Calculated properties

Zr$_{3}$HfO$_{8}$ (Amm2); HSE06@PBE; calculated max. energy gap near E$_{F}$: 6.166 eV; calculated energy gap between occupied and unoccupied states: 6.166 eV
Zn4S3Se (Amm2); r²SCAN; enthalpy of formation: -0.95 eV atom⁻¹
Zn$_{3}$STe$_{2}$ (F222); GGA-PBE; V/N: 26.2 Å³/atom
TaC (F-43m), (110) surface, 8.4 Å film; LDA; density of electronic states g(E) within roughly 0.2 eV on either side of the Fermi level: 0.347 states/eV per atom
chromic chloride, isolated sheet; GGA-PBE; max. atomic spin moment m$_{s}$: 2.724 μB
TaTi$_{3}$Si$_{8}$ (Cm), Zr substituting for Ti (Zr$_{\mathrm{Ti}}$) (site 1 of 2), site fraction 1/6; r²SCAN (remark: doubtful: it includes the strain energy of another functional's geometry); ΔE$_{sub}$: -0.13 eV
W₂NbGeSi₅ (Cm, monoclinic), Ge_W⁰ (next to 2 Ge and 8 Si), periodic cell with 27 atoms; r²SCAN; density of electronic states g(E) within roughly 0.4 eV on either side of the Fermi level: 0.230 states/eV per atom
Al4TeSe2S (P3m1), Cl substituting for Se (site 1 of 2), 1 in 8; PBE+D3(BJ); ΔE$_{sub}$: 0.54 eV
Ni$_{2}$CoFeB$_{2}$ (Fmm2); LDA (remark: doubtful: it includes the strain energy of another functional's geometry); enthalpy of formation: -0.30 eV atom⁻¹
AlBN$_{2}$ (Cm), (010) surface, film 4.0 angstroms in thickness; HSE06@PBE; calculated minimum vertical band gap: 2.469 eV
SnGe$_{2}$SeTe$_{2}$ (P3m1), neutral missing Ge atom (V$_{\mathrm{Ge}}$) (next to 6 Te), 24-atom host supercell; rev-vdW-DF2; average outward relaxation of the first-neighbor shell around the defect: -0.042 Å; maximum host-atom displacement: 0.364 Å
PdCo$_{2}$Fe (P4mm); EAM (force field); bulk modulus B$_{0}$: 173 GPa
RhAl$_{2}$ (P4/mmm), neutral Rh self-interstitial (Rh$_{\mathrm{i}}$), 24-atom host supercell; GGA-PBE; density of electronic states g(E) within roughly 0.4 eV on either side of the Fermi level: 0.353 states/eV per atom
WNbS$_{3}$Se (C2/m), isolated sheet, number of layers: 1; PBE+D3(BJ) (remark: doubtful); WF: 5.63 eV
Mg$_{2}$GeSiN$_{4}$ (Pc), neutral antisite Ge on the N sublattice (Ge$_{\mathrm{N}}$) (site 2 of 4), 32 atoms per supercell, pure elements as reference; MACE-MPA-0 (machine-learned potential); E$_{form}$: 5.27 eV
Ga$_{2}$CO (P3m1); GGA-PBEsol; c$_{33}$: 216.3 GPa; c$_{44}$: 63.36 GPa
gray tin (elemental tin), (001) surface, slab thickness 6.6 Å, H-passivated; GGA-PBE; calculated minimum vertical band gap: 0.979 eV [expt.: bulk Sn (α, Fd-3m): band gap 0.0 eV (0 K)]
Fe$_{2}$SeTe (Pmmn), (100) surface, film 5.8 angstroms in thickness; GGA-PBEsol; specific surface energy: 0.85 J/m^2
InSc$_{2}$YN$_{4}$ (I-4m2); GGA-PBE; c$_{13}$: 109.5 GPa; c$_{33}$: 312.2 GPa; c$_{44}$: 131.1 GPa
In2AlP2As (P3m1), (11-20) surface, 10.4 Å film; GGA-PBE; specific surface energy: 0.61 J/m^2
hafnium titanate (Pmn2$_{1}$), (100) surface, film 7.8 angstroms in thickness; GGA-PBE; VBM depth below vacuum: 7.27 eV
Al$_{2}$Pd$_{2}$La (P4/nmm), (100) surface, film 4.4 angstroms in thickness; PET-OMAD-S (machine-learned potential); specific surface energy: 1.15 J/m^2
ZnHg$_{2}$S$_{2}$Se (P3m1); GGA-PBE (remark: doubtful); G$_{VRH}$: 16.79 GPa; Young's modulus E in the Hill approximation: 45.37 GPa; c$_{11}$: 72.11 GPa; c$_{12}$: 37.63 GPa; c$_{13}$: 36.15 GPa; c$_{33}$: 95.92 GPa
β-indium(II) selenide; LDA; V/N: 28.4 Å³/atom